When CNH/Cu(111) is calculated with rev-vdW-DF2, the shortest bond from adsorbate C to surface Cu is 2.00 Å, the C-N bond length within the adsorbate is 1.22 Å and the N-H bond length within the adsorbate is 1.02 Å.